[r2SCAN+rVV10] hydrogen-terminated Si(001)-2×1 surface with SB steps in the non-rebonded configuration, reaction PH3(g) + H* → PH2* + H2(g) (exchange with a surface group; the two bonds swap partners) at a surface Si atom at a step's edge, 4.73 nm² surface cell (remark: not checked against measurements): adsorption energy before reaction (negative if bound) = -0.21 eV, reaction energy (from the separated reactants to the separated products) = -0.11 eV, reaction energy (from the separated reactants to the adsorbed products, before desorption) = -0.13 eV, desorption energy of the gaseous product = 0.02 eV
[r2SCAN+rVV10] (101)-oriented α-cristobalite SiO2 with 4.9 single surface silanol groups per square nanometer, etch step (*CH2)(*O)2SiF + HF(g) → (*CH2)(*O)SiF2 + *OH (HF breaking the Si-O back bond; CH2 in place of one of the site's O neighbours), 1.63 nm² surface cell (remark: not checked against measurements): adsorption energy before reaction (negative if bound) = -0.73 eV, reaction energy (from the separated reactants to the product) = 0.09 eV, reaction energy (from the separated reactants to the product, at the best site found) = -0.43 eV
[HSE06-D3(BJ)//r2SCAN+rVV10 with a CCSD(T) cluster correction] β-Si3N4(0001) with 6.0 OH and 6.0 NH per nm², etch step (*N)2(*NH)Si(OH) + HF(g) → (*N)2(*NH)SiF + H2O(g) (HF replacing OH, with a neighbouring group of the surface as the proton's relay), 1.50 nm² cell (remark: not checked against measurements; the surface is metastable, as it has a lower form): adsorption energy before reaction (negative if bound) = -0.51 eV, reaction energy (from the separated reactants to the separated products) = -0.29 eV, reaction energy (from the separated reactants to the adsorbed products, before desorption) = -0.77 eV, desorption energy of the gaseous product = 0.48 eV
[rev-vdW-DF2//r2SCAN+rVV10] clean Si(001)-(2×1), reaction SbH3(g) → SbH2* + H* (dissociative adsorption) at the two atoms of one dimer (bare Ge and bare Ge), 2.36 nm² surface cell (remark: not checked against measurements): adsorption energy before reaction (negative if bound) = -0.77 eV, reaction energy (from the separated reactants to the product) = -1.74 eV